DFT results

Al2AuPd (Pmn2_1) by BEEF-vdW (remark: doubtful: the cell and its end members may not have kept one structure) => ΔH_mix relative to AuAl (Pnma) and PdAl (Pnma) -29.61 meV per atom